When Au5Fe2Si [Pbam] is calculated with PBEsol+SOC (remark: not the ground state), the net moment is 0.74 μB per atom. When Pt3Mo [Pm-3m] (+0.75% isotropic strain within the (001) plane) is calculated with AM05, the net moment is 0.37 μB per atom.